DFT results

We ran DFT-PBE on RhAgCu2 intermetallic (P3m1, #156) and found that its heat of formation is 0.13 eV/atom. We ran WC on ordered W0.5Mo0.5Ge2 (P4/mmm, #123) and found that its heat of formation is -0.13 eV/atom. When Mg3ScB8 (P6/mmm) is calculated with DFT-PBEsol, the heat of formation is -0.34 eV/atom. When ordered Hg0.5Zn0.5Te (P3m1, #156) is calculated with PET-OMAD-S (machine-learned potential), the heat of formation is -0.25 eV/atom. We ran PET-OMAD-S (machine-learned potential) on Al3N2P (Imm2, #44) and found that its heat of formation is -1.00 eV/atom. As measured, SiC (P63mc) has a formation enthalpy of -65.2 kJ/mol (6H, 298 K). When 6H-SiC (starting from the P63mc structure) is calculated with PET-MAD-S 1.6+D3(BJ) (machine-learned potential), the heat of formation is -0.36 eV/atom. We ran DFT-r2SCAN on hafnium ruthenium nitride (HfRuN) (P3m1, #156) and found that its heat of formation is -0.55 eV/atom. When L12 NbRh3 is calculated with DFT-PBE, the heat of formation is -0.53 eV/atom. When Li2CAs2 (I4/mmm, #139) is calculated with DFT-r2SCAN, the heat of formation is 0.10 eV/atom. When TaAgCuAl intermetallic (P4mm, #99) is calculated with DFT-r2SCAN, the heat of formation is -0.07 eV/atom. We ran optB88-vdW on lithium copper antimonide (Li2CuSb) (P6_3/mmc, #194) and found that its heat of formation is -0.43 eV/atom. When beryllium zinc sulfide (BeZnS2) (P-4m2, #115) is calculated with DFT-PBEsol, the heat of formation is -0.93 eV/atom. When ScCdGe (P63mc) is calculated with DFT-PBEsol, the heat of formation is -0.39 eV/atom. We ran PET-OMAD-S (machine-learned potential) on GaAlPSb (P3m1, #156) and found that its heat of formation is -0.26 eV/atom. When PdRuGe (F-43m) is calculated with PET-OMat-S (machine-learned potential), the heat of formation is -0.13 eV/atom. Measurements on SiO2 (α-tridymite) find a formation enthalpy of -909.06 kJ/mol (298 K). When fluorite-type SiO2 is calculated with r2SCAN+D4 (remark: doubtful: it includes the strain energy of another functional's geometry), the heat of formation is -1.78 eV/atom.